First-principles data

monoclinic Ca3Mg2Ga4 in C2/m, #12 / MACE-MPA-0 (machine-learned potential) (remark: without LO-TO splitting) / top optical phonon: 228 cm-1
tetragonal PdAu4Ag4 in I4/mmm, #139 / r2SCAN / volume: 17.0 Å³/atom
orthorhombic Sr2Au5Al5 in Pmmm, #47, Pd_Au (next to 6 Al), 1 out of 10 / PBEsol / substitution energy: -0.43 eV
monoclinic V2O5 in Cc, #9, neutral H_i, 28 atoms/cell / optB86b-vdW+U / net spin moment of the cell: 1 μB / largest spin moment on one atom: 0.796 μB
orthorhombic Al4NP2As in Pmm2, #25, neutral V_N, 32 atoms/cell / r2SCAN / net spin moment of the cell: 0.998 μB / largest spin moment on one atom: 0.050 μB
Zr2BTe in P63/mmc / BEEF-vdW (remark: doubtful: it includes the strain energy of another functional's geometry) / energy of formation: -0.79 eV/atom
orthorhombic Ni3CuAl2 in Cmmm, #65 / PBEsol / bulk modulus: 180 GPa
MgY4Zn2Al in R-3m, (10-10) surface, 4.4 Å film / r²SCAN+D3(BJ)-ATM / density of states within about 0.2 eV of the Fermi level: 1.080 states/eV per atom
CaPtGe in Imm2, Al substituting for Pt, 1 in 8 / r2SCAN / density of states within about 0.4 eV of the Fermi level: 0.282 states/eV per atom
(100)-oriented tetragonal MgHfBi surface in P4/nmm, #129, film 8.7 angstroms in thickness / optB88-vdW / work function: 4.10 eV
(110)-oriented orthorhombic KTlSe3 surface in Cmc21, #36, film 6.0 angstroms in thickness / HSE06 / ionization energy: 4.77 eV
monoclinic ZrTeS4 in C2/m, #12, two-dimensional crystal, 2-layer / HSE06+D3 / ionization energy: 6.24 eV
(11-20)-oriented rhombohedral RhPtCu2 surface in R3m, #160, film 5.3 angstroms in thickness / HSE06 (remark: doubtful: it includes the strain energy of another functional's geometry) / surface energy: 1.98 J/m2
Ti6N in P-31m, neutral N vacancy, 28-atom cell, N-rich / PET-OMAD-S (machine-learned potential) / defect formation energy: 4.39 eV
orthorhombic YSc4Hf in Amm2, #38, Zr_Y, 1 out of 6 / HSE06 / density of states within about 0.4 eV of the Fermi level: 1.113 states/eV per atom
Cd8SSeTe6 in R3m, neutral Te vacancy (site 3 of 6), 48-atom cell / HSE06 / mean outward shift of the defect site's first shell of neighbours: -0.422 Å / largest shift of a host atom: 0.862 Å
tetragonal ThNI in P4/nmm, #129, two-dimensional crystal, thickness 1 layer / MS2 / ionization energy: 6.10 eV
(10-10)-oriented trigonal RuCu2Al6 surface in P-3m1, #164, film 10.5 angstroms in thickness / PBEsol / work function: 4.44 eV
monoclinic NbNi2Te2Se in P21/m, #11 / LDA (remark: doubtful: it includes the strain energy of another functional's geometry) / energy of formation: -0.44 eV/atom
hexagonal PdWP2 in P63/mmc, #194 / r2SCAN / lattice constant a: 3.415 Å / lattice constant c: 11.98 Å / density: 9.672 g/cm³ / mean distance to the nearest neighbour: 2.464 Å / shortest distance between two atoms: 2.453 Å
trigonal Te in P3121, #152 / PBEsol / lattice constant a: 4.315 Å / lattice constant c: 5.962 Å; vs experiment: a = 4.45, c = 5.91 Å (298 K)
orthorhombic Mg3LaY2Ir3 in Amm2, #38 / HSE12 / density of states within about 0.2 eV of the Fermi level: 0.399 states/eV per atom
hexagonal Y6AlSb2 in P-62m, #189 / r²SCAN+SOC / density of states within about 0.4 eV of the Fermi level: 1.201 states/eV per atom
FePtNi2 in I4/mmm, (100) surface, 3.6 Å film / PBEsol / mean distance to the nearest neighbour: 2.426 Å / distance between the film's outermost nuclei: 1.819 Å / shortest distance between two atoms: 2.405 Å